At the r2SCAN with spin-orbit coupling level, orthorhombic strontium arsenide Sr3As4 [No. 43] shows a spin splitting at the valence edge in r2SCAN of 1 meV, a spin splitting at the conduction edge in r2SCAN of 0.000 meV, a linear coefficient of the conduction edge's spin splitting in r2SCAN of 0.11 eV Å, a share of Rashba's pattern in the conduction edge's spins in r2SCAN of 53 % and a share of the conduction edge's spins on one axis in r2SCAN of 100 %.
According to r2SCAN with spin-orbit coupling, orthorhombic BiTa2O6F [No. 74] has a spin splitting at the valence edge in r2SCAN of 0.000 meV, a linear coefficient of the valence edge's spin splitting in r2SCAN of 0.00 eV Å, a share of Rashba's pattern in the valence edge's spins in r2SCAN of 0.00 %, a spin splitting at the conduction edge in r2SCAN of 0.000 meV and a linear coefficient of the conduction edge's spin splitting in r2SCAN of 0.00 eV Å.